DFT results

1. Pd3Rh2 (No. 166): PBEsol wavenumber of the lowest-lying optical phonon at the Brillouin zone centre (negative if imaginary) 62.55 cm^-1
2. BaMnP2Rh (No. 119), (100) facet, 5.9 Å film: SOGGA work function 3.63 eV
3. Mg2Pb5Se7 (P-1): HSE06 theoretical largest gap near E_F 1.057 eV, theoretical HOMO-LUMO energy gap ΔE_HL 1.057 eV
4. As3B4P (No. 215): LAK formation energy per atom -0.18 eV/atom